Computed values

| compound | space group | functional | remark | structural energy difference relative to the P3121 form [meV/atom] |
|---|---|---|---|---|
| beryllium difluoride (BeF₂) | Fm3̄m | TPSS | doubtful: it includes the strain energy of another functional's geometry | 876.9 |